Calculated properties

calcium- and hafnium-codoped wurtzite AlN, with 16.7% and 16.7% of cation sites occupied, respectively ((0001) growth plane, -1% biaxial strain, disorder represented by a single quasi-random Al32Ca8Hf8N48 supercell) was studied in r2SCAN+rVV10, where its effective coordination number of N equals 3.5 and its mean bond length of N equals 1.938 Å.

Within r2SCAN+rVV10, magnesium- and silicon-codoped wurtzite GaN, with 8.33% and 8.33% of cation sites occupied, respectively ((0001) growth plane, 0% biaxial strain, disorder represented by a single quasi-random Ga40Mg4Si4N48 supercell) is found to have an effective coordination number of N of 3.8 and a mean bond length of N of 1.924 Å.

Within r2SCAN+rVV10, layered hexagonal (held flat) GaN with Ca on 12.5% of the cation sites and Zr on 12.5% of the cation sites (stress-free, one quasi-random Ga36Ca6Zr6N48 cell) is found to have an effective coordination number of N of 3.6 and a mean bond length of N of 2.010 Å.

calcium- and tin-codoped wurtzite AlN, with 8.33% and 8.33% of cation sites occupied, respectively (fully relaxed Al40Ca4Sn4N48 supercell, one special quasi-random structure) was studied in r2SCAN+rVV10, where its effective coordination number of N equals 3.7 and its mean bond length of N equals 1.917 Å.